1. perovskite SrHfS3 (Pnma): the Wannier-Mott model (on r²SCAN's masses and permittivity) E_b (Wannier-Mott) 0.052 eV, exciton Bohr radius (Wannier-Mott model) 18.7 angstrom